Calculated properties

Compound & Space group & System & Functional & Remark & avg. phonon-defect relaxation rate 1/τ$_{def}$ (f = 1.5 THz) [ns⁻¹] \\
\hline
rhombohedral ZnInGaO$_4$ (IGZO) & R3m, #160 & substitutional Sb on the Ga site (Sb$_{\mathrm{Ga}}$), ordered model, q = +2, n$_{def}$ = 1×10²⁰ cm⁻³, without phonon-carrier scattering & r2SCAN + T-matrix and Boltzmann transport & this method missed its lab check on dopants that give free carriers; the defect's scattering is probably a little low; the real, disordered material conducts heat much less well & 1.3 \\